With GGA-PBEsol, we obtain for Si_Ru at the Σ3 (111)[1-10] STGB in CsCl-type RuAl (one solute atom per 0.62 nm²) (remark: not checked against measurements) a segregation energy from a substitutional site in bulk RuAl (negative if bound) (most stable site) of -1.41 eV.